DFT results

r2SCAN+rVV10//rev-vdW-DF2 run on OH* on PF3-precovered Rh(111), 3.0 PF3 nm⁻², slab cell with a surface area of 1.01 nm² (remark: the same calculation in rev-vdW-DF2 missed its lab check on clean surfaces; the slab's lower magnetic state isn't used) finished: formation energy (against H2O(g) and H2(g)) = -0.18 eV, change in adsorption energy from the clean surface (positive if weaker) = 0.00 eV
HSE06 run on interstitial O2 in a-InGaZnO with In:Ga:Zn = 5:1:6, adjacent to a void, where the 0 charge state is a spin-triplet O2 molecule with one O coordinated to no cation and the other to Zn at 2.32 Å, Fermi energy at the conduction band edge, with respect to gaseous O2 (remark: a learned potential made the glass; not checked against measurements, and a related check on crystals missed; without dispersion; one site in one model; includes a lasting rearrangement of the glass) finished: formation energy (charge -2) = 0.18 eV
RPBE//rev-vdW-DF2 run on NH2 adsorbed on Mo(321) precovered with 3.6 N(CH3)2 per nm², 1.11 nm² cell (remark: the same calculation in rev-vdW-DF2 missed its lab check on clean surfaces) finished: formation energy (against NH3(g) and H2(g)) = -0.47 eV, change in adsorption energy from the clean surface (positive if weaker) = 0.85 eV
r2SCAN+rVV10//rev-vdW-DF2 run on HCO/Ir(211) precovered with hfac at a density of 1.6 nm⁻², 1.82 nm² cell, hfac: hexafluoroacetylacetonate (remark: the same calculation in rev-vdW-DF2 missed its lab check on clean surfaces) finished: formation energy (against CH4(g), H2O(g) and H2(g)) = 0.70 eV
DD-PBE0 run on F on O's site in amorphous In-Ga-Zn oxide (In:Ga:Zn = 1:3:2), at an O site originally bonded to Ga at 1.85 Å, Ga at 1.87 Å, Ga at 1.89 Å, Fermi level at the conduction band minimum, against ½F2 and ½O2 (remark: a learned potential made the glass; not checked against measurements; one site in one model) finished: formation energy (charge +1) = 1.13 eV
r2SCAN run on near-interface V_Si at SiO2/4H-SiC(11-20), 2.3 Å into the 4H-SiC from interface 1, at a site bonded to 4 C, Fermi level at the VBM of 4H-SiC, against Si (remark: one site in one model; not checked against measurements) finished: formation energy (charge -2) = 10.73 eV, formation energy (charge -3) = 13.43 eV
HSE06 run on substitutional Sn_Si near the interface of Si4O5N2 with an Si(001) substrate, 1.2 Å into the amorphous Si4O5N2 from interface 2, at a site bonded to 1 N + 3 O, Fermi level at the VBM of Si, against grey Sn and Si (remark: one site in one model; a hybrid's energy for a metal is a doubtful reference; not checked against measurements) finished: formation energy (charge -1) = 6.50 eV
HSE06 run on vacant oxygen site near the boundary between (11-20)-oriented ZnO and its amorphous Al2O3 overlayer, Al2O3 (amorphous), 1.7 Å in from interface 1, site with aluminum coordination 3, μ_e at the ZnO valence band top, energy referred to O2 molecules (remark: one site in one model; a nearby site is lower; a lower state of another sort isn't counted; a lower structure may be missing; not checked against measurements) finished: formation energy (charge +2) = -0.32 eV